Computed values

a regular In-O bond near the interface of amorphous Al2O3 on amorphous In3GaZn2O8 (3.3 Å into the amorphous In3GaZn2O8 from interface 2, total charge 0, reaction: among the atoms of In-O + HF, a step that breaks Zn-O and O-H and forms Zn-O, Zn-O and O-H) was studied in r²SCAN + harmonic transition-state theory (remark: one path at one site in one model; a more direct path may be much lower; only H's modes are counted; no tunnelling; not checked against measurements), where its kH/kD for the forward reaction at 125 °C equals 2.0, its kH/kD for the forward reaction at 400 °C equals 1.7, its KIE (kH/kD) of the reverse reaction at 125 °C equals 2.0 and its KIE (kH/kD) of the reverse reaction at 400 °C equals 1.6.

Within r²SCAN + harmonic transition-state theory, an O vacancy near the interface of Hf₀.₅Zr₀.₅O₂/SiO₂ on Si(001) (0.9 Å into the amorphous SiO2 from interface 2, the first interface of SiO2 with Hf0.5Zr0.5O2, total charge +1, reaction: H in the O vacancy → the vacancy + H on a nearby anion) (remark: one path at one site in one model; only H's modes are counted, with one too many at the saddle; no tunnelling; not checked against measurements) is found to have a kH/kD for the forward reaction at 125 °C of 0.7, a kH/kD for the forward reaction at 400 °C of 0.8, a KIE (kH/kD) of the reverse reaction at 125 °C of 1.4 and a KIE (kH/kD) of the reverse reaction at 400 °C of 1.3.

oxygen vacancy near the Al₂O₃/Al₀.₂₅Ga₀.₇₅N(0001) interface (0.8 Å into the amorphous Al2O3 from interface 1, the Ga face, (0001), of Al0.25Ga0.75N against Al2O3, total charge +2, reaction: H in the O vacancy + H on a nearby anion → the vacancy + H2) was studied in r²SCAN + harmonic transition-state theory (remark: one path at one site in one model; only H's modes are counted; no tunnelling; not checked against measurements), where its kH/kD for the forward reaction at 125 °C equals 3.1 and its kH/kD for the forward reaction at 400 °C equals 2.1.

a Si dangling bond (backed by one Ge, one O and one Si) near the interface of HfO₂/SiO₂ on Si₀.₇₅Ge₀.₂₅(001) strained to Si (0.6 Å into the Si0.75Ge0.25 from interface 1, the upper (001) face of Si0.75Ge0.25 against SiO2, total charge 0, reaction: Si• + HF → Si-F + H) was studied in r²SCAN + harmonic transition-state theory (remark: one path at one site in one model; the released atom ends up bonded, not free; the reactants have a lower arrangement; only H's modes are counted, with one too many at the saddle; no tunnelling; not checked against measurements), where its kH/kD for the forward reaction at 125 °C equals 2.7 and its kH/kD for the forward reaction at 400 °C equals 1.7.

Within r²SCAN + harmonic transition-state theory, a regular O atom near the interface of amorphous Al2O3 on ZnO(11-20) (0.8 Å into the amorphous Al2O3 from interface 2, total charge +1, reaction: O-H → H on another O, sought towards the channel's middle) (remark: one path at one site in one model; only H's modes are counted; no tunnelling; not checked against measurements) is found to have a kH/kD for the forward reaction at 125 °C of 3.3 and a kH/kD for the forward reaction at 400 °C of 2.1.

Within r²SCAN + harmonic transition-state theory, oxygen vacancy (V_O) close to the interface between amorphous La₂O₃ and amorphous HfO₂ (0.5 Å into the amorphous La2O3 from interface 1, total charge +1, reaction: H in the O vacancy → the vacancy + H on a nearby anion) (remark: one path at one site in one model; may include a change elsewhere in the stack; a lower spin state wasn't relaxed; only H's modes are counted, with one too many at the saddle; no tunnelling; not checked against measurements) is found to have a kH/kD for the forward reaction at 125 °C of 0.9, a kH/kD for the forward reaction at 400 °C of 1.0, a KIE (kH/kD) of the reverse reaction at 125 °C of 2.8 and a KIE (kH/kD) of the reverse reaction at 400 °C of 1.7.

an As dangling bond (backed by two Ga and one As) near the interface of Al2O3 on As-terminated GaAs(001) (1.2 Å into the GaAs from interface 1, the upper As-terminated (001) face of GaAs against Al2O3, total charge 0, reaction: As• + H2 → As-H + H) was studied in r²SCAN + harmonic transition-state theory (remark: one path at one site in one model; a route with other bond changes is lower; the released atom ends up bonded, not free; only H's modes are counted; no tunnelling; not checked against measurements), where its kH/kD for the forward reaction at 125 °C equals 3.5, its kH/kD for the forward reaction at 400 °C equals 2.5, its KIE (kH/kD) of the reverse reaction at 125 °C equals 2.3 and its KIE (kH/kD) of the reverse reaction at 400 °C equals 1.8.

Within r²SCAN + harmonic transition-state theory, a dangling bond of N3≡Ga• type near the Si₃N₄ interface with both polar faces of GaN (0.6 Å into the GaN from interface 1, the Ga face, (0001), of GaN against Si3N4, total charge +1, reaction: Ga-H + H on an anion → bare Ga + H2) (remark: one path at one site in one model; only H's modes are counted; no tunnelling; not checked against measurements) is found to have a kH/kD for the forward reaction at 125 °C of 3.2, a kH/kD for the forward reaction at 400 °C of 2.2, a KIE (kH/kD) of the reverse reaction at 125 °C of 2.0 and a KIE (kH/kD) of the reverse reaction at 400 °C of 1.9.

a regular O atom near the interface of amorphous Al2O3 on amorphous InGa3Zn2O8 (5.1 Å into the amorphous Al2O3 from interface 2, total charge +1, reaction: O-H → H on another O, sought towards the channel's middle) was studied in r²SCAN + harmonic transition-state theory (remark: one path at one site in one model; only H's modes are counted; no tunnelling; not checked against measurements), where its kH/kD for the forward reaction at 125 °C equals 2.9, its kH/kD for the forward reaction at 400 °C equals 2.1, its KIE (kH/kD) of the reverse reaction at 125 °C equals 3.0 and its KIE (kH/kD) of the reverse reaction at 400 °C equals 2.2.

Within r²SCAN + harmonic transition-state theory, a threefold-coordinated Si atom (Si_3≡Si•) near the interface of HfO₂/SiO₂ on Si(001) (0.6 Å into the Si from interface 4, the lower (001) face of Si against SiO2, total charge 0, reaction: Si-F + H2O → Si-OH + HF) (remark: one path at one site in one model; only H's modes are counted, with one too many at the saddle; no tunnelling; not checked against measurements) is found to have a kH/kD for the forward reaction at 125 °C of 1.7, a kH/kD for the forward reaction at 400 °C of 1.4, a KIE (kH/kD) of the reverse reaction at 125 °C of 1.3 and a KIE (kH/kD) of the reverse reaction at 400 °C of 1.2.

a regular B-N bond near the interface of h-BN on monolayer MoS2 (1.8 Å into the h-BN from interface 1, total charge 0, reaction: among the atoms of B-N + H2, a step that breaks H-H and forms B-H and N-H) was studied in r²SCAN+rVV10 + harmonic transition-state theory (remark: one path at one site in one model; a more direct path may be much lower; an end point may not be fully relaxed; may include a change elsewhere in the stack; only H's modes are counted; no tunnelling; not checked against measurements), where its kH/kD for the forward reaction at 125 °C equals 1.8, its kH/kD for the forward reaction at 400 °C equals 1.9, its KIE (kH/kD) of the reverse reaction at 125 °C equals 4.1 and its KIE (kH/kD) of the reverse reaction at 400 °C equals 2.4.

Within r²SCAN + harmonic transition-state theory, an O vacancy near the interface of amorphous HfO2 on amorphous InGa3Zn2O8 (0.7 Å into the amorphous InGa3Zn2O8 from interface 1, total charge +2, reaction: H in the O vacancy + H on a nearby anion → the vacancy + H2) (remark: one path at one site in one model; the H2 is bound to the site; the reactants have a lower arrangement; only H's modes are counted, with one too many at the saddle; no tunnelling; not checked against measurements) is found to have a kH/kD for the forward reaction at 125 °C of 1.7 and a kH/kD for the forward reaction at 400 °C of 1.3.

regular Zn-O bond near the a-Al₂O₃/a-InGaZn₄O₇ interface (0.1 Å into the amorphous InGaZn4O7 from interface 2, total charge 0, reaction: Zn-O + H2 → Zn-H + H-O) was studied in r²SCAN + harmonic transition-state theory (remark: one path at one site in one model; only H's modes are counted; no tunnelling; not checked against measurements), where its kH/kD for the forward reaction at 125 °C equals 2.1, its kH/kD for the forward reaction at 400 °C equals 1.9, its KIE (kH/kD) of the reverse reaction at 125 °C equals 2.7 and its KIE (kH/kD) of the reverse reaction at 400 °C equals 2.1.

Within r²SCAN + harmonic transition-state theory, a Si dangling bond (backed by two Si and one Ge, a centre of the Pb family) near the interface of SiO₂ on Si₀.₇₅Ge₀.₂₅(001) coherently strained to Si (0.9 Å into the Si0.75Ge0.25 from interface 1, total charge 0, reaction: Si-H → H in one of that atom's back bonds) (remark: one path at one site in one model; only H's modes are counted, with one too many at the saddle; no tunnelling; the same calculation in HSE06 missed its lab check) is found to have a kH/kD for the forward reaction at 125 °C of 1.0 and a kH/kD for the forward reaction at 400 °C of 1.0.

a Si dangling bond (backed by one Ge, one O and one Si) near the interface of HfO₂/SiO₂ on Si₀.₅Ge₀.₅(001) strained to Si (0.4 Å into the Si0.5Ge0.5 from interface 4, the lower (001) face of Si0.5Ge0.5 against SiO2, total charge 0, reaction: Si-H → bare Si + H in a nearby bond) was studied in r²SCAN + harmonic transition-state theory (remark: one path at one site in one model; the bonds that change differ from those named; only H's modes are counted; no tunnelling; the same calculation in HSE06 missed its lab check), where its kH/kD for the forward reaction at 125 °C equals 1.9, its kH/kD for the forward reaction at 400 °C equals 1.6, its KIE (kH/kD) of the reverse reaction at 125 °C equals 2.0 and its KIE (kH/kD) of the reverse reaction at 400 °C equals 1.6.

A Si dangling bond (backed by three Si, a model of the Pb1 centre) near the interface of model 3 of the SiO₂/Si(001) interface (1.0 Å into the Si from interface 1, total charge 0, reaction: Si-H → bare Si + H in a nearby bond) was studied in r²SCAN + harmonic transition-state theory (remark: one path at one site in one model; only H's modes are counted; no tunnelling; the same calculation in HSE06 missed its lab check), where its kH/kD for the forward reaction at 125 °C equals 2.0, its kH/kD for the forward reaction at 400 °C equals 1.7, its KIE (kH/kD) of the reverse reaction at 125 °C equals 1.7 and its KIE (kH/kD) of the reverse reaction at 400 °C equals 1.6.

Within r²SCAN + harmonic transition-state theory, an O vacancy near the interface of amorphous Al2O3 on β-Ga2O3(-201) (1.1 Å into the amorphous Al2O3 from interface 1, total charge +2, reaction: H in the O vacancy + H on a nearby anion → the vacancy + H2) (remark: one path at one site in one model; the reactants have a lower arrangement; only H's modes are counted; no tunnelling; not checked against measurements) is found to have a kH/kD for the forward reaction at 125 °C of 2.7 and a kH/kD for the forward reaction at 400 °C of 1.9.

near-interface Ge dangling bond (back bonds: 2 Ge, 1 O) in Al₂O₃ on Ge(001) (0.3 Å into the Ge from interface 2, the lower (001) face of Ge against Al2O3, total charge 0, reaction: Ge• + H2 → Ge-H + H) was studied in r²SCAN + harmonic transition-state theory (remark: one path at one site in one model; the released atom ends up bonded, not free; an end point may not be fully relaxed; more than one step, with one saddle converged; the path dips below its start; only H's modes are counted, with one too many at the saddle; no tunnelling; not checked against measurements), where its kH/kD for the forward reaction at 125 °C equals 2.1 and its kH/kD for the forward reaction at 400 °C equals 1.6.

a near-interface N dangling bond back-bonded to three Ga for SiO₂ on polar GaN faces (0.9 Å into the GaN from interface 2, the N face, (000-1), of GaN against SiO2, total charge 0, reaction: N• + H2 → N-H + H) was studied in r²SCAN + harmonic transition-state theory (remark: one path at one site in one model; a higher saddle may be missing; only H's modes are counted; no tunnelling; not checked against measurements), where its kH/kD for the forward reaction at 125 °C equals 1.1, its kH/kD for the forward reaction at 400 °C equals 1.3, its KIE (kH/kD) of the reverse reaction at 125 °C equals 0.9 and its KIE (kH/kD) of the reverse reaction at 400 °C equals 1.1.

Within r²SCAN + harmonic transition-state theory, an N DB with two Si back bonds near the Si₃N₄/(001) Si interface (1.6 Å into the amorphous Si3N4 from interface 2, total charge +1, reaction: N-H → bare N + H in a nearby bond) (remark: one path at one site in one model; a carrier stays in the bands, so the reacting atoms have another charge; only H's modes are counted, with one too many at the saddle; no tunnelling; not checked against measurements) is found to have a kH/kD for the forward reaction at 125 °C of 3.6 and a kH/kD for the forward reaction at 400 °C of 1.9.

a near-interface C dangling bond with three Si neighbours in SiO₂ on the polar 4H-SiC surfaces (0.8 Å into the 4H-SiC from interface 2, the C face, (000-1), of 4H-SiC against SiO2, total charge 0, reaction: C-H → bare C + H in a nearby bond) was studied in r²SCAN + harmonic transition-state theory (remark: one path at one site in one model; only H's modes are counted; no tunnelling; the same calculation in HSE06 missed its lab check), where its kH/kD for the forward reaction at 125 °C equals 3.5 and its kH/kD for the forward reaction at 400 °C equals 2.2.

a Si DB backed by three Si atoms near the Si(001)/Si₂N₂O interface (1.0 Å into the Si from interface 2, total charge 0, reaction: Si-H → bare Si + H in a nearby bond) was studied in r²SCAN + harmonic transition-state theory (remark: one path at one site in one model; only H's modes are counted; no tunnelling; the same calculation in HSE06 missed its lab check), where its kH/kD for the forward reaction at 125 °C equals 2.0, its kH/kD for the forward reaction at 400 °C equals 1.7, its KIE (kH/kD) of the reverse reaction at 125 °C equals 1.8 and its KIE (kH/kD) of the reverse reaction at 400 °C equals 1.6.

Within r²SCAN + harmonic transition-state theory, a Si dangling bond (backed by two Si and one O) near the interface of Al2O3 on Si(001) (0.6 Å into the Si from interface 2, the lower (001) face of Si against Al2O3, total charge +1, reaction: Si-H + H in a bond of the channel → bare Si + H2) (remark: one path at one site in one model; only H's modes are counted; no tunnelling; the same calculation in HSE06 missed its lab check) is found to have a kH/kD for the forward reaction at 125 °C of 2.2, a kH/kD for the forward reaction at 400 °C of 1.7, a KIE (kH/kD) of the reverse reaction at 125 °C of 2.3 and a KIE (kH/kD) of the reverse reaction at 400 °C of 2.1.

Within r²SCAN + harmonic transition-state theory, regular Ga-O bond near the a-HfO₂/a-InGaZnO₄ interface (1.4 Å into the amorphous InGaZnO4 from interface 1, total charge 0, reaction: among the atoms of Ga-O + HF, a step that breaks Ga-O, In-O, In-O, In-O, In-F, In-O, In-O, Zn-O, Zn-O, O-Hf, O-Hf and Hf-O and forms Ga-F, Ga-O, Ga-O, Ga-O, In-O, In-O, In-O, In-O, Zn-O, O-Hf, Hf-O, Hf-O and Hf-H) (remark: one path at one site in one model; a more direct path may be much lower; may include a change elsewhere in the stack; only H's modes are counted, with one too many at the saddle; no tunnelling; not checked against measurements) is found to have a kH/kD for the forward reaction at 125 °C of 1.0, a kH/kD for the forward reaction at 400 °C of 1.0, a KIE (kH/kD) of the reverse reaction at 125 °C of 0.9 and a KIE (kH/kD) of the reverse reaction at 400 °C of 0.9.